First-principles data

Compound & Symmetry & System & Theory & Remark & Surface energy σ [J m-2] \\
\hline
orthorhombic NaAg$_3$O$_2$(121) surface & Ibam, no. 72 & - & r²SCAN & - & 0.77 \\
Ba2SiSe4 & P21/m & (10-1) surface & r²SCAN+rVV10 & - & 0.36 \\
monoclinic CaNb$_3$O$_8$(40$\bar{1}$) surface & Cm, no. 8 & - & r²SCAN & - & 0.75 \\
KIrAs & P4/nmm & (001) surface & r²SCAN+rVV10 & - & 0.20 \\
RbCu2S3 & C2/m & (001) surface & r²SCAN & - & 0.11 \\
Nb4FeP & P4/nbm & (101) surface & r²SCAN & - & 2.57 \\
enargite-type copper selenophosphate(100) surface & - & - & r²SCAN & may be polar & 0.32 \\
tetragonal LuNi$_4$As$_2$(301) surface & P4$_2$/mnm, no. 136 & ISPIN = 1 & r²SCAN & - & 1.62 \\
monoclinic Mg$_3$Se$_2$S(010) surface & Cc, no. 9 & - & r²SCAN & - & 0.58 \\
orthorhombic Mn$_3$Fe(110) surface & Immm, no. 71 & - & r²SCAN & - & 2.14 \\
hexagonal Mn$_3$Ir(10$\bar{1}$3) surface & P6$_3$/mmc, no. 194 & - & r²SCAN & - & 1.97 \\
cubic Sm$_3$Au$_3$Bi$_4$(111) surface & I$\bar{4}$3d, no. 220 & - & r²SCAN & may be polar & 0.86 \\
trigonal SnSiTe$_3$(0001) surface & P$\bar{3}$1m, no. 162 & - & r²SCAN+rVV10 & - & 0.16 \\
monoclinic (HI)(I$_2$) & P2$_1$/c, no. 14 & (11$\bar{1}$) surface plane & r²SCAN+rVV10 & - & 0.14 \\
Ta2WRu & Fm-3m & (111) surface & r²SCAN & - & 3.40 \\
tetragonal Ti$_{10}$OsSb$_5$(101) surface & I422, no. 97 & - & r²SCAN & - & 1.45 \\
tetragonal Sr$_2$CoN$_2$(001) surface & I4/mmm, no. 139 & - & r²SCAN & - & 0.70 \\
cubic Zr$_3$V$_3$C(311) surface & Fd$\bar{3}$m, no. 227 & - & r²SCAN & - & 2.04 \\
Mn6Fe7 & C2/m & (205) surface & r²SCAN & - & 2.08 \\
ScInS3 & I41/amd & (110) surface & r²SCAN & - & 0.44 \\
tetragonal ordered CdTe$_{0.2}$Se$_{0.8}$(312) surface & I$\bar{4}$, no. 82 & - & r²SCAN & - & 0.34 \\
Zr3SnO8 & P-43m & (100) surface & r²SCAN & - & 1.56 \\
KInSe2 & I-42d & (102) surface & r²SCAN+rVV10 & - & 0.46 \\
TlCrO3 & Pnma & (121) surface & r²SCAN & - & 1.24 \\